With PET-OMAD-S (machine-learned potential), we obtain for a (100)-oriented surface of Hf3Ge2 (space group P4/mbm) (7.1 Å thick layer) a surface energy of 2.2 J/m^2.
With revPBE+D3(BJ), we obtain for the (111) surface of Mg3Sn (space group Pm-3m) (10.3 Å film) (remark: doubtful: it includes the strain energy of another functional's geometry) a surface energy of 0.9 J/m^2.
Calculations on a (11-20)-oriented surface of ordered Cd0.8Zn0.2Te (space group R3m) (4.5 Å thick layer) with PET-OMAD-S (machine-learned potential) yield a surface energy of 0.2 J/m^2.
Calculations on a (100)-oriented surface of LaFeSi (space group P4/nmm) (12.1 Å thick layer) with PET-OMat-S (machine-learned potential) yield a surface energy of 1.2 J/m^2.
Calculations on a (11-20)-oriented surface of CuInSSe (space group P3m1) (8.0 Å thick layer) with PBE yield a surface energy of 0.2 J/m^2.
With PET-MAD-S 1.6 (machine-learned potential), we obtain for the (001) surface of CuAl5 (space group P2/m) (6.7 Å film) a surface energy of 1.0 J/m^2.
Calculations on a (001)-oriented surface of Nb5Te4 (space group I4/m) (7.3 Å thick layer) with LDA (remark: doubtful: it includes the strain energy of another functional's geometry) yield a surface energy of 1.4 J/m^2.
With PET-OMAD-S (machine-learned potential), we obtain for a (101)-oriented surface of cupric oxide (space group P42/mmc) (10.1 Å thick layer) a surface energy of 0.7 J/m^2.